Relaxed structures from a DFT study of these cases:
- a 2-atom Mn cluster on bare Si(100), with buckled dimers (p(2×2))
- a single Mn adatom on bare Si(100), with buckled dimers (p(2×2))
- a 3-atom Mn cluster on bare Si(100), with buckled dimers (p(2×2))
- a 4-atom Mn cluster on bare Si(100), with buckled dimers (p(2×2))
- a 5-atom Mn cluster on bare Si(100), with buckled dimers (p(2×2))
- a 6-atom Mn cluster on bare Si(100), with buckled dimers (p(2×2))

They can include metastable forms and reference structures, such as a clean host or a free molecule. Learned potentials proposed many of the starting structures, and made any amorphous part.

A slab (H16Mn4Si56), relaxed in r2SCAN+rVV10 with the first 32 atoms held:
76
Lattice="10.8715 0 0 0 10.8715 0 0 0 27.7" pbc="T T F"
H 0.814 0.798 2.007
H 6.227 0.815 2
H 1.92 1.904 2.007
H 7.338 1.927 2
H 3.515 3.532 2.007
H 8.969 3.509 2
H 4.622 4.638 2.007
H 10.08 4.621 2
H 6.25 6.233 2.007
H 0.791 6.251 2
H 7.356 7.34 2.007
H 1.903 7.362 2
H 3.533 8.945 2
H 8.951 8.968 2.007
H 4.644 10.056 2
H 10.057 10.074 2.007
Si 0 0 2.928
Si 5.436 0 2.928
Si 2.718 2.718 2.928
Si 8.154 2.718 2.928
Si 0 5.436 2.928
Si 5.436 5.436 2.928
Si 2.718 8.154 2.928
Si 8.154 8.154 2.928
Si 4.077 1.359 4.287
Si 9.513 1.359 4.287
Si 1.359 4.077 4.287
Si 6.795 4.077 4.287
Si 4.077 6.795 4.287
Si 9.513 6.795 4.287
Si 1.359 9.513 4.287
Si 6.795 9.513 4.287
Si 2.736 0.004 5.636
Si 8.114 0.025 5.647
Si 5.465 2.678 5.649
Si 10.842 2.752 5.649
Si 2.717 5.424 5.64
Si 0.012 8.126 5.631
Si 5.429 8.179 5.641
Si 8.176 5.426 5.654
Si 1.367 1.39 6.923
Si 4.08 4.034 6.944
Si 6.802 6.806 6.947
Si 9.5 9.507 6.901
Si 1.357 6.768 7.03
Si 4.126 9.571 7.043
Si 6.781 1.35 7.115
Si 9.486 4.071 7.101
Si 10.851 0.016 8.168
Si 5.464 5.397 8.239
Si 2.71 2.714 8.306
Si 2.749 8.162 8.321
Si 8.129 8.208 8.28
Si 8.138 2.71 8.514
Si 0.008 5.436 8.495
Si 5.393 0.042 8.564
Si 4.153 6.736 9.612
Si 1.304 9.567 9.554
Si 9.625 1.272 9.679
Si 1.469 4.044 9.806
Si 6.596 4.002 9.809
Si 9.464 6.913 9.764
Si 6.839 9.466 9.808
Si 3.963 1.481 9.859
Si 7.417 6.05 10.512
Mn 1.515 6.896 10.632
Si 2.094 0.465 10.984
Si 0.423 2.309 11.04
Si 10.381 8.759 10.996
Si 8.613 10.45 11.038
Si 3.303 4.942 11.072
Si 5.84 7.711 11.053
Si 4.943 3.126 11.286
Mn 3.677 7.11 12.182
Mn 1.61 9.205 12.151
Mn 10.5 0.447 12.351

A slab (H16Mn4Si56, net moment 10 μB), relaxed in r2SCAN+rVV10 with the first 32 atoms held:
76
Lattice="10.8715 0 0 0 10.8715 0 0 0 27.7" pbc="T T F"
H 0.814 0.798 2.007
H 6.227 0.815 2
H 1.92 1.904 2.007
H 7.338 1.927 2
H 3.515 3.532 2.007
H 8.969 3.509 2
H 4.622 4.638 2.007
H 10.08 4.621 2
H 6.25 6.233 2.007
H 0.791 6.251 2
H 7.356 7.34 2.007
H 1.903 7.362 2
H 3.533 8.945 2
H 8.951 8.968 2.007
H 4.644 10.056 2
H 10.057 10.074 2.007
Si 0 0 2.928
Si 5.436 0 2.928
Si 2.718 2.718 2.928
Si 8.154 2.718 2.928
Si 0 5.436 2.928
Si 5.436 5.436 2.928
Si 2.718 8.154 2.928
Si 8.154 8.154 2.928
Si 4.077 1.359 4.287
Si 9.513 1.359 4.287
Si 1.359 4.077 4.287
Si 6.795 4.077 4.287
Si 4.077 6.795 4.287
Si 9.513 6.795 4.287
Si 1.359 9.513 4.287
Si 6.795 9.513 4.287
Si 8.134 0.034 5.645
Si 5.465 2.699 5.649
Si 10.853 2.719 5.64
Si 2.729 5.441 5.643
Si 8.151 5.419 5.632
Si 0.029 8.144 5.631
Si 5.392 8.19 5.647
Si 2.734 10.843 5.652
Si 1.35 1.339 6.942
Si 6.755 6.784 6.906
Si 9.518 9.522 6.908
Si 4.114 4.082 6.959
Si 9.484 4.052 7.038
Si 1.421 6.837 7.033
Si 6.781 1.353 7.099
Si 4.065 9.524 7.118
Si 2.756 2.67 8.235
Si 8.112 8.17 8.152
Si 10.847 0.002 8.285
Si 0.027 5.443 8.312
Si 5.446 5.462 8.309
Si 5.43 0.008 8.522
Si 8.11 2.748 8.529
Si 2.727 8.149 8.541
Si 9.472 6.894 9.533
Si 1.477 4.055 9.603
Si 6.896 9.411 9.683
Si 9.559 1.289 9.785
Si 4.145 1.564 9.814
Si 4.117 6.684 9.823
Si 1.221 9.526 9.802
Si 6.643 4.158 9.853
Si 2.095 0.711 10.48
Mn 9.598 4.261 10.459
Si 0.461 2.332 11.006
Si 7.689 6.047 10.988
Si 5.878 7.716 11.032
Si 10.255 8.623 11.018
Si 3.203 4.893 11.07
Si 8.566 10.419 11.062
Si 4.99 3.212 11.309
Mn 9.861 6.434 12.092
Mn 1.01 4.577 12.184
Mn 7.763 8.52 12.368

A slab (H16Mn4Si56), relaxed in r2SCAN+rVV10 with the first 32 atoms held:
76
Lattice="10.8715 0 0 0 10.8715 0 0 0 27.7" pbc="T T F"
H 0.814 0.798 2.007
H 6.227 0.815 2
H 1.92 1.904 2.007
H 7.338 1.927 2
H 3.515 3.532 2.007
H 8.969 3.509 2
H 4.622 4.638 2.007
H 10.08 4.621 2
H 6.25 6.233 2.007
H 0.791 6.251 2
H 7.356 7.34 2.007
H 1.903 7.362 2
H 3.533 8.945 2
H 8.951 8.968 2.007
H 4.644 10.056 2
H 10.057 10.074 2.007
Si 0 0 2.928
Si 5.436 0 2.928
Si 2.718 2.718 2.928
Si 8.154 2.718 2.928
Si 0 5.436 2.928
Si 5.436 5.436 2.928
Si 2.718 8.154 2.928
Si 8.154 8.154 2.928
Si 4.077 1.359 4.287
Si 9.513 1.359 4.287
Si 1.359 4.077 4.287
Si 6.795 4.077 4.287
Si 4.077 6.795 4.287
Si 9.513 6.795 4.287
Si 1.359 9.513 4.287
Si 6.795 9.513 4.287
Si 8.131 0.032 5.649
Si 5.524 2.633 5.638
Si 10.848 2.725 5.645
Si 2.728 5.44 5.622
Si 8.151 5.424 5.641
Si 5.398 8.19 5.647
Si 10.859 8.177 5.624
Si 2.735 10.854 5.655
Si 1.355 1.353 6.945
Si 4.152 4.026 6.882
Si 6.765 6.804 6.921
Si 9.501 9.542 6.947
Si 9.445 4.022 7.042
Si 1.348 6.843 7.017
Si 4.093 9.548 7.104
Si 6.819 1.331 7.154
Si 2.755 2.69 8.245
Si 8.096 8.208 8.217
Si 5.457 5.438 8.284
Si 10.802 5.432 8.343
Si 10.868 10.87 8.295
Mn 2.79 5.406 8.405
Si 2.748 8.174 8.512
Si 5.433 0.007 8.572
Si 8.123 2.74 8.568
Si 1.28 3.948 9.639
Si 9.39 6.865 9.588
Si 9.6 1.3 9.8
Si 4.067 1.542 9.822
Si 6.648 4.153 9.844
Si 4.272 6.83 9.828
Si 6.801 9.343 9.805
Si 1.252 9.542 9.791
Mn 1.242 6.642 10.615
Si 2.205 0.544 10.862
Si 3.211 4.933 10.925
Si 8.688 10.275 10.864
Si 7.647 5.962 11.025
Si 0.501 2.203 11.104
Si 10.354 8.538 11.091
Si 4.977 3.202 11.299
Si 5.929 7.695 11.305
Mn 9.861 6.23 12.082
Mn 1.049 4.383 12.154

A slab (H16Mn4Si56), relaxed in r2SCAN+rVV10 with the first 32 atoms held:
76
Lattice="10.8715 0 0 0 10.8715 0 0 0 27.7" pbc="T T F"
H 0.814 0.798 2.007
H 6.227 0.815 2
H 1.92 1.904 2.007
H 7.338 1.927 2
H 3.515 3.532 2.007
H 8.969 3.509 2
H 4.622 4.638 2.007
H 10.08 4.621 2
H 6.25 6.233 2.007
H 0.791 6.251 2
H 7.356 7.34 2.007
H 1.903 7.362 2
H 3.533 8.945 2
H 8.951 8.968 2.007
H 4.644 10.056 2
H 10.057 10.074 2.007
Si 0 0 2.928
Si 5.436 0 2.928
Si 2.718 2.718 2.928
Si 8.154 2.718 2.928
Si 0 5.436 2.928
Si 5.436 5.436 2.928
Si 2.718 8.154 2.928
Si 8.154 8.154 2.928
Si 4.077 1.359 4.287
Si 9.513 1.359 4.287
Si 1.359 4.077 4.287
Si 6.795 4.077 4.287
Si 4.077 6.795 4.287
Si 9.513 6.795 4.287
Si 1.359 9.513 4.287
Si 6.795 9.513 4.287
Si 5.503 2.644 5.642
Si 10.849 2.725 5.643
Si 8.162 5.422 5.636
Si 2.722 5.452 5.625
Si 10.856 8.171 5.623
Si 8.127 0.027 5.652
Si 5.399 8.193 5.651
Si 2.738 10.857 5.659
Si 1.357 1.362 6.945
Si 4.131 4.04 6.898
Si 6.783 6.807 6.908
Si 9.495 9.523 6.944
Si 9.472 4.041 7.045
Si 1.373 6.869 7.019
Si 6.788 1.321 7.143
Si 4.089 9.547 7.114
Si 8.104 8.184 8.236
Si 2.721 2.706 8.276
Si 5.477 5.445 8.257
Si 0.004 10.852 8.262
Si 10.855 5.419 8.371
Si 8.121 2.722 8.526
Mn 2.728 5.394 8.482
Si 2.764 8.184 8.538
Si 5.406 0.015 8.598
Si 9.455 6.868 9.621
Si 9.6 1.275 9.733
Si 1.324 3.945 9.812
Si 6.626 4.102 9.815
Si 4.292 6.799 9.807
Si 6.804 9.343 9.803
Si 1.272 9.585 9.798
Si 4.032 1.571 9.855
Mn 9.845 4.322 10.793
Si 2.138 0.613 10.916
Si 8.688 10.283 10.855
Si 3.267 4.959 11.02
Si 7.659 5.924 10.967
Si 10.398 8.559 11.048
Si 0.377 2.227 11.178
Si 4.986 3.206 11.332
Mn 1.117 6.135 11.296
Si 5.932 7.684 11.308
Mn 9.581 6.621 12.333

A slab (H16Mn4Si56, net moment 7.9 μB), relaxed in PBEsol with the first 32 atoms held:
76
Lattice="10.8715 0 0 0 10.8715 0 0 0 27.7" pbc="T T F"
H 0.814 0.798 2.007
H 6.227 0.815 2
H 1.92 1.904 2.007
H 7.338 1.927 2
H 3.515 3.532 2.007
H 8.969 3.509 2
H 4.622 4.638 2.007
H 10.08 4.621 2
H 6.25 6.233 2.007
H 0.791 6.251 2
H 7.356 7.34 2.007
H 1.903 7.362 2
H 3.533 8.945 2
H 8.951 8.968 2.007
H 4.644 10.056 2
H 10.057 10.074 2.007
Si 0 0 2.928
Si 5.436 0 2.928
Si 2.718 2.718 2.928
Si 8.154 2.718 2.928
Si 0 5.436 2.928
Si 5.436 5.436 2.928
Si 2.718 8.154 2.928
Si 8.154 8.154 2.928
Si 4.077 1.359 4.287
Si 9.513 1.359 4.287
Si 1.359 4.077 4.287
Si 6.795 4.077 4.287
Si 4.077 6.795 4.287
Si 9.513 6.795 4.287
Si 1.359 9.513 4.287
Si 6.795 9.513 4.287
Si 2.744 0.002 5.628
Si 8.104 0.037 5.646
Si 10.833 2.76 5.647
Si 2.717 5.419 5.633
Si 0.001 8.13 5.622
Si 5.439 8.173 5.64
Si 5.47 2.68 5.653
Si 8.178 5.421 5.654
Si 1.377 1.398 6.896
Si 4.082 4.039 6.94
Si 6.813 6.803 6.949
Si 9.481 9.505 6.885
Si 1.321 6.74 7
Si 4.172 9.608 7.032
Si 6.795 1.369 7.136
Si 9.472 4.061 7.116
Si 10.841 0.029 8.116
Si 5.475 5.399 8.237
Si 2.758 8.149 8.181
Si 2.703 2.721 8.288
Si 8.132 8.205 8.287
Si 10.842 5.436 8.502
Si 5.415 0.077 8.595
Si 8.136 2.72 8.579
Si 1.317 9.549 9.429
Si 4.153 6.784 9.546
Si 9.68 1.251 9.704
Si 1.464 4.055 9.771
Si 9.431 6.898 9.767
Si 6.855 9.469 9.816
Si 3.97 1.544 9.864
Si 6.55 4.02 9.868
Mn 1.639 6.968 10.113
Si 7.352 6.098 10.531
Si 2.245 0.315 10.975
Si 3.21 5.083 11.006
Si 10.494 8.661 10.982
Si 0.5 2.296 11.104
Si 5.762 7.775 11.073
Si 8.669 10.397 11.057
Si 4.843 3.223 11.361
Mn 1.835 8.969 11.729
Mn 3.492 7.314 11.836
Mn 10.797 0.166 11.864

A slab (H16Mn4Si56, net moment 8 μB), relaxed in rev-vdW-DF2 with the first 32 atoms held:
76
Lattice="10.8715 0 0 0 10.8715 0 0 0 27.7" pbc="T T F"
H 0.814 0.798 2.007
H 6.227 0.815 2
H 1.92 1.904 2.007
H 7.338 1.927 2
H 3.515 3.532 2.007
H 8.969 3.509 2
H 4.622 4.638 2.007
H 10.08 4.621 2
H 6.25 6.233 2.007
H 0.791 6.251 2
H 7.356 7.34 2.007
H 1.903 7.362 2
H 3.533 8.945 2
H 8.951 8.968 2.007
H 4.644 10.056 2
H 10.057 10.074 2.007
Si 0 0 2.928
Si 5.436 0 2.928
Si 2.718 2.718 2.928
Si 8.154 2.718 2.928
Si 0 5.436 2.928
Si 5.436 5.436 2.928
Si 2.718 8.154 2.928
Si 8.154 8.154 2.928
Si 4.077 1.359 4.287
Si 9.513 1.359 4.287
Si 1.359 4.077 4.287
Si 6.795 4.077 4.287
Si 4.077 6.795 4.287
Si 9.513 6.795 4.287
Si 1.359 9.513 4.287
Si 6.795 9.513 4.287
Si 2.741 0.002 5.646
Si 2.72 5.419 5.646
Si 0.003 8.131 5.634
Si 8.108 0.031 5.659
Si 5.468 2.681 5.664
Si 10.839 2.755 5.66
Si 8.177 5.422 5.665
Si 5.437 8.174 5.655
Si 1.372 1.393 6.934
Si 9.491 9.508 6.916
Si 4.086 4.04 6.967
Si 1.331 6.748 7.024
Si 6.813 6.802 6.974
Si 9.478 4.065 7.13
Si 4.155 9.592 7.064
Si 6.789 1.363 7.151
Si 10.832 0.035 8.181
Si 2.712 2.715 8.327
Si 5.466 5.409 8.279
Si 2.745 8.148 8.261
Si 8.139 8.204 8.319
Si 10.859 5.433 8.528
Si 5.413 0.062 8.622
Si 8.135 2.72 8.589
Si 1.312 9.565 9.514
Si 4.152 6.772 9.629
Si 9.649 1.264 9.764
Si 1.455 4.032 9.819
Si 9.465 6.909 9.813
Si 3.977 1.526 9.913
Si 6.573 4.022 9.907
Si 6.875 9.477 9.861
Mn 1.651 6.968 10.268
Si 7.407 6.079 10.631
Si 2.214 0.347 11.05
Si 3.204 5.047 11.089
Si 5.796 7.771 11.132
Si 10.482 8.69 11.065
Si 0.422 2.336 11.186
Si 8.62 10.464 11.179
Si 4.897 3.177 11.442
Mn 1.846 8.979 11.893
Mn 3.543 7.27 11.995
Mn 10.761 0.21 12.106

A slab (H16Mn4Si56, net moment 1 μB), relaxed in PBEsol with the first 32 atoms held:
76
Lattice="10.8715 0 0 0 10.8715 0 0 0 27.7" pbc="T T F"
H 0.814 0.798 2.007
H 6.227 0.815 2
H 1.92 1.904 2.007
H 7.338 1.927 2
H 3.515 3.532 2.007
H 8.969 3.509 2
H 4.622 4.638 2.007
H 10.08 4.621 2
H 6.25 6.233 2.007
H 0.791 6.251 2
H 7.356 7.34 2.007
H 1.903 7.362 2
H 3.533 8.945 2
H 8.951 8.968 2.007
H 4.644 10.056 2
H 10.057 10.074 2.007
Si 0 0 2.928
Si 5.436 0 2.928
Si 2.718 2.718 2.928
Si 8.154 2.718 2.928
Si 0 5.436 2.928
Si 5.436 5.436 2.928
Si 2.718 8.154 2.928
Si 8.154 8.154 2.928
Si 4.077 1.359 4.287
Si 9.513 1.359 4.287
Si 1.359 4.077 4.287
Si 6.795 4.077 4.287
Si 4.077 6.795 4.287
Si 9.513 6.795 4.287
Si 1.359 9.513 4.287
Si 6.795 9.513 4.287
Si 8.142 0.021 5.644
Si 5.535 2.617 5.632
Si 10.845 2.728 5.644
Si 2.743 5.423 5.604
Si 8.142 5.431 5.638
Si 0.001 8.171 5.617
Si 5.39 8.199 5.644
Si 2.728 10.857 5.65
Si 4.173 4.034 6.849
Si 1.368 1.373 6.945
Si 6.74 6.799 6.919
Si 9.515 9.533 6.942
Si 9.407 4.005 7.035
Si 1.379 6.839 6.973
Si 6.821 1.308 7.139
Si 4.069 9.544 7.097
Si 2.767 2.733 8.218
Si 10.796 5.464 8.224
Si 8.076 8.226 8.201
Mn 2.783 5.394 8.283
Si 5.423 5.442 8.273
Si 0.017 10.868 8.294
Si 2.754 8.14 8.499
Si 5.402 0.018 8.551
Si 8.073 2.734 8.564
Si 1.217 3.972 9.533
Si 9.381 6.852 9.54
Si 9.583 1.324 9.779
Si 4.113 1.617 9.815
Si 6.599 4.148 9.839
Si 4.209 6.803 9.795
Si 6.701 9.3 9.797
Si 1.248 9.473 9.774
Mn 1.052 6.445 10.21
Si 8.814 10.063 10.395
Si 2.085 0.684 10.463
Si 3.12 4.916 10.775
Si 7.705 5.896 11.015
Si 0.452 2.281 11.085
Si 10.41 8.438 11.108
Si 4.918 3.286 11.344
Si 5.941 7.579 11.271
Mn 0.974 4.534 11.821
Mn 9.994 6.105 11.797

A slab (H16Mn4Si56), relaxed in rev-vdW-DF2 with the first 32 atoms held:
76
Lattice="10.8715 0 0 0 10.8715 0 0 0 27.7" pbc="T T F"
H 0.814 0.798 2.007
H 6.227 0.815 2
H 1.92 1.904 2.007
H 7.338 1.927 2
H 3.515 3.532 2.007
H 8.969 3.509 2
H 4.622 4.638 2.007
H 10.08 4.621 2
H 6.25 6.233 2.007
H 0.791 6.251 2
H 7.356 7.34 2.007
H 1.903 7.362 2
H 3.533 8.945 2
H 8.951 8.968 2.007
H 4.644 10.056 2
H 10.057 10.074 2.007
Si 0 0 2.928
Si 5.436 0 2.928
Si 2.718 2.718 2.928
Si 8.154 2.718 2.928
Si 0 5.436 2.928
Si 5.436 5.436 2.928
Si 2.718 8.154 2.928
Si 8.154 8.154 2.928
Si 4.077 1.359 4.287
Si 9.513 1.359 4.287
Si 1.359 4.077 4.287
Si 6.795 4.077 4.287
Si 4.077 6.795 4.287
Si 9.513 6.795 4.287
Si 1.359 9.513 4.287
Si 6.795 9.513 4.287
Si 2.733 5.433 5.616
Si 8.147 5.426 5.65
Si 10.866 8.176 5.637
Si 8.133 0.029 5.661
Si 5.526 2.629 5.653
Si 10.849 2.722 5.657
Si 5.396 8.192 5.659
Si 2.735 10.854 5.667
Si 4.154 4.041 6.887
Si 6.764 6.808 6.945
Si 1.368 1.364 6.973
Si 1.37 6.831 7.006
Si 9.512 9.549 6.969
Si 9.418 4 7.054
Si 4.083 9.541 7.13
Si 6.811 1.317 7.177
Si 0.011 0 8.332
Si 2.756 2.73 8.274
Si 5.452 5.438 8.309
Si 10.792 5.444 8.292
Si 8.089 8.231 8.252
Mn 2.798 5.42 8.382
Si 2.742 8.16 8.549
Si 5.409 0.014 8.618
Si 8.102 2.725 8.608
Si 1.236 3.984 9.624
Si 9.375 6.845 9.591
Si 9.599 1.296 9.841
Si 4.259 6.833 9.846
Si 1.268 9.534 9.834
Si 4.053 1.576 9.891
Si 6.62 4.138 9.892
Si 6.784 9.345 9.872
Mn 1.101 6.534 10.361
Si 2.181 0.563 10.927
Si 3.15 4.968 10.901
Si 8.705 10.249 10.917
Si 7.705 5.899 11.088
Si 10.385 8.498 11.12
Si 0.477 2.243 11.167
Si 4.943 3.239 11.409
Si 5.939 7.65 11.368
Mn 9.976 6.193 11.937
Mn 0.995 4.481 11.997

A slab (H16Mn5Si56, net moment 7 μB), relaxed in r2SCAN+rVV10 with the first 32 atoms held:
77
Lattice="10.8715 0 0 0 10.8715 0 0 0 27.7" pbc="T T F"
H 0.814 0.798 2.007
H 6.227 0.815 2
H 1.92 1.904 2.007
H 7.338 1.927 2
H 3.515 3.532 2.007
H 8.969 3.509 2
H 4.622 4.638 2.007
H 10.08 4.621 2
H 6.25 6.233 2.007
H 0.791 6.251 2
H 7.356 7.34 2.007
H 1.903 7.362 2
H 3.533 8.945 2
H 8.951 8.968 2.007
H 4.644 10.056 2
H 10.057 10.074 2.007
Si 0 0 2.928
Si 5.436 0 2.928
Si 2.718 2.718 2.928
Si 8.154 2.718 2.928
Si 0 5.436 2.928
Si 5.436 5.436 2.928
Si 2.718 8.154 2.928
Si 8.154 8.154 2.928
Si 4.077 1.359 4.287
Si 9.513 1.359 4.287
Si 1.359 4.077 4.287
Si 6.795 4.077 4.287
Si 4.077 6.795 4.287
Si 9.513 6.795 4.287
Si 1.359 9.513 4.287
Si 6.795 9.513 4.287
Si 2.722 0.011 5.635
Si 2.708 5.426 5.631
Si 10.866 8.145 5.636
Si 5.441 8.17 5.632
Si 8.127 0.02 5.663
Si 5.465 2.684 5.652
Si 10.847 2.749 5.663
Si 8.182 5.414 5.654
Si 4.083 4.057 6.929
Si 6.811 6.795 6.932
Si 1.359 1.379 6.954
Si 1.322 6.755 7.003
Si 9.496 9.509 6.954
Si 4.114 9.559 7.002
Si 6.811 1.373 7.117
Si 9.494 4.065 7.116
Si 5.453 5.42 8.212
Si 10.847 0.024 8.253
Si 2.75 2.702 8.291
Si 8.174 8.12 8.296
Si 2.711 8.164 8.271
Si 0.016 5.433 8.511
Si 5.439 10.858 8.512
Si 8.13 2.742 8.56
Si 4.114 6.76 9.577
Si 1.316 9.544 9.615
Si 9.579 1.291 9.783
Si 4.003 1.411 9.824
Si 1.506 4.029 9.783
Si 6.672 4.202 9.762
Si 9.466 6.87 9.828
Si 6.85 9.373 9.787
Mn 1.455 6.818 10.65
Mn 4.066 9.424 10.678
Si 0.566 2.18 10.912
Si 8.691 10.306 10.93
Si 2.209 0.412 11.107
Si 4.987 3.133 11.131
Si 3.321 4.952 11.078
Si 7.742 5.883 11.134
Si 5.925 7.545 11.075
Si 10.462 8.655 11.126
Mn 3.793 7.083 12.067
Mn 1.823 9.053 12.109
Mn 5.753 5.117 12.41

A slab (H16Mn5Si56, net moment 5 μB), relaxed in r2SCAN+rVV10 with the first 32 atoms held:
77
Lattice="10.8715 0 0 0 10.8715 0 0 0 27.7" pbc="T T F"
H 0.814 0.798 2.007
H 6.227 0.815 2
H 1.92 1.904 2.007
H 7.338 1.927 2
H 3.515 3.532 2.007
H 8.969 3.509 2
H 4.622 4.638 2.007
H 10.08 4.621 2
H 6.25 6.233 2.007
H 0.791 6.251 2
H 7.356 7.34 2.007
H 1.903 7.362 2
H 3.533 8.945 2
H 8.951 8.968 2.007
H 4.644 10.056 2
H 10.057 10.074 2.007
Si 0 0 2.928
Si 5.436 0 2.928
Si 2.718 2.718 2.928
Si 8.154 2.718 2.928
Si 0 5.436 2.928
Si 5.436 5.436 2.928
Si 2.718 8.154 2.928
Si 8.154 8.154 2.928
Si 4.077 1.359 4.287
Si 9.513 1.359 4.287
Si 1.359 4.077 4.287
Si 6.795 4.077 4.287
Si 4.077 6.795 4.287
Si 9.513 6.795 4.287
Si 1.359 9.513 4.287
Si 6.795 9.513 4.287
Si 8.144 0.004 5.635
Si -0.001 2.731 5.645
Si 5.419 2.731 5.649
Si 8.167 5.421 5.638
Si 0.047 8.106 5.649
Si 5.419 8.173 5.643
Si 2.733 10.86 5.645
Si 2.687 5.462 5.662
Si 6.796 6.799 6.93
Si 9.53 9.488 6.898
Si 1.375 1.363 6.954
Si 6.77 1.359 7.013
Si 4.044 4.093 6.976
Si 9.561 4.118 7.041
Si 1.367 6.782 7.135
Si 4.039 9.481 7.06
Si 8.227 8.1 8.22
Si 0.04 10.805 8.216
Si 2.701 2.727 8.33
Si 5.399 5.487 8.265
Si 8.16 2.741 8.352
Si 5.402 10.865 8.42
Si 10.859 5.424 8.549
Si 2.725 8.17 8.541
Si 9.616 1.273 9.615
Si 6.904 9.399 9.628
Si 6.768 4.199 9.661
Si 4.017 1.431 9.829
Si 1.33 3.933 9.844
Si 4.193 6.797 9.819
Si 9.48 6.902 9.79
Si 1.24 9.538 9.785
Mn 6.906 1.255 10.12
Si 2.113 0.537 10.935
Si 3.183 4.96 10.902
Si 8.888 10.165 10.912
Si 4.951 3.34 11.034
Si 7.696 5.974 11.056
Si 5.991 7.725 11.098
Si 0.316 2.197 11.182
Si 10.545 8.476 11.22
Mn 8.81 1.529 12.061
Mn 7.385 3.82 12.219
Mn 6.74 9.898 12.159
Mn 5.896 1.57 12.47

A slab (H16Mn5Si56, net moment 5 μB), relaxed in r2SCAN+rVV10 with the first 32 atoms held:
77
Lattice="10.8715 0 0 0 10.8715 0 0 0 27.7" pbc="T T F"
H 0.814 0.798 2.007
H 6.227 0.815 2
H 1.92 1.904 2.007
H 7.338 1.927 2
H 3.515 3.532 2.007
H 8.969 3.509 2
H 4.622 4.638 2.007
H 10.08 4.621 2
H 6.25 6.233 2.007
H 0.791 6.251 2
H 7.356 7.34 2.007
H 1.903 7.362 2
H 3.533 8.945 2
H 8.951 8.968 2.007
H 4.644 10.056 2
H 10.057 10.074 2.007
Si 0 0 2.928
Si 5.436 0 2.928
Si 2.718 2.718 2.928
Si 8.154 2.718 2.928
Si 0 5.436 2.928
Si 5.436 5.436 2.928
Si 2.718 8.154 2.928
Si 8.154 8.154 2.928
Si 4.077 1.359 4.287
Si 9.513 1.359 4.287
Si 1.359 4.077 4.287
Si 6.795 4.077 4.287
Si 4.077 6.795 4.287
Si 9.513 6.795 4.287
Si 1.359 9.513 4.287
Si 6.795 9.513 4.287
Si 2.735 0.009 5.632
Si 2.697 5.43 5.637
Si 10.87 8.128 5.636
Si 5.44 8.175 5.632
Si 8.126 0.013 5.651
Si 5.453 2.686 5.651
Si 10.847 2.76 5.651
Si 8.192 5.415 5.651
Si 1.37 1.392 6.926
Si 4.062 4.051 6.937
Si 6.824 6.809 6.926
Si 9.49 9.494 6.937
Si 1.304 6.737 7.034
Si 4.101 9.541 7.022
Si 6.808 1.369 7.099
Si 9.522 4.09 7.12
Si 10.856 0.027 8.177
Si 5.462 5.421 8.177
Si 2.706 2.72 8.318
Si 2.704 8.14 8.283
Si 8.156 8.142 8.318
Si 8.16 2.724 8.505
Si 5.434 10.87 8.519
Si 0.004 5.44 8.573
Si 4.109 6.721 9.552
Si 1.285 9.546 9.552
Si 9.607 1.256 9.692
Si 6.692 4.172 9.692
Si 3.981 1.424 9.819
Si 6.86 9.417 9.819
Si 1.467 4.021 9.854
Si 9.457 6.904 9.854
Mn 3.918 9.352 10.577
Si 2.118 0.454 11.004
Si 3.318 4.985 11.019
Si 5.891 7.552 11.004
Si 10.42 8.755 11.019
Si 0.442 2.25 11.052
Si 5.007 3.165 11.059
Si 7.687 5.877 11.053
Si 8.599 10.444 11.06
Mn 3.776 7.132 12.156
Mn 1.697 9.21 12.156
Mn 10.468 0.371 12.38
Mn 5.808 5.032 12.38

A slab (H16Mn5Si56, net moment 7 μB), relaxed in r2SCAN+rVV10 with the first 32 atoms held:
77
Lattice="10.8715 0 0 0 10.8715 0 0 0 27.7" pbc="T T F"
H 0.814 0.798 2.007
H 6.227 0.815 2
H 1.92 1.904 2.007
H 7.338 1.927 2
H 3.515 3.532 2.007
H 8.969 3.509 2
H 4.622 4.638 2.007
H 10.08 4.621 2
H 6.25 6.233 2.007
H 0.791 6.251 2
H 7.356 7.34 2.007
H 1.903 7.362 2
H 3.533 8.945 2
H 8.951 8.968 2.007
H 4.644 10.056 2
H 10.057 10.074 2.007
Si 0 0 2.928
Si 5.436 0 2.928
Si 2.718 2.718 2.928
Si 8.154 2.718 2.928
Si 0 5.436 2.928
Si 5.436 5.436 2.928
Si 2.718 8.154 2.928
Si 8.154 8.154 2.928
Si 4.077 1.359 4.287
Si 9.513 1.359 4.287
Si 1.359 4.077 4.287
Si 6.795 4.077 4.287
Si 4.077 6.795 4.287
Si 9.513 6.795 4.287
Si 1.359 9.513 4.287
Si 6.795 9.513 4.287
Si 2.734 0.007 5.627
Si 2.711 5.42 5.637
Si 10.866 8.134 5.63
Si 5.449 8.163 5.631
Si 8.12 0.028 5.654
Si 5.457 2.686 5.659
Si 10.841 2.759 5.651
Si 8.181 5.42 5.658
Si 1.357 1.38 6.918
Si 9.485 9.503 6.924
Si 4.085 4.06 6.958
Si 1.316 6.743 7.007
Si 6.814 6.799 6.955
Si 4.122 9.549 6.998
Si 6.809 1.383 7.124
Si 9.494 4.071 7.121
Si 10.853 0.011 8.179
Si 2.739 8.128 8.245
Si 2.695 2.721 8.286
Si 5.48 5.401 8.256
Si 8.158 8.163 8.303
Si 10.848 5.463 8.537
Si 5.433 10.861 8.514
Si 8.142 2.741 8.565
Si 1.34 9.538 9.519
Si 4.131 6.754 9.59
Si 9.618 1.246 9.704
Si 3.965 1.423 9.794
Si 1.443 4.016 9.814
Si 6.789 4.262 9.838
Si 6.832 9.384 9.829
Si 9.354 6.861 9.855
Mn 1.352 6.843 10.705
Mn 4.078 9.456 10.758
Si 4.917 3.279 10.888
Si 2.113 0.448 11
Si 10.398 8.763 10.976
Si 0.441 2.264 11.071
Si 3.242 4.998 11.078
Si 5.916 7.549 11.107
Si 8.581 10.426 11.059
Si 7.734 5.89 11.326
Mn 1.679 9.17 12.042
Mn 3.671 7.197 12.081
Mn 10.49 0.35 12.361
